* CH$_2$NH$_2$* dissociation to CHNH$_2$* + H* on the (110) face of the γ phase of TiAl, Al-terminated: RPBE//rev-vdW-DF2 activation energy (E$_a$) relative to the adsorbed reactant state 1.22 eV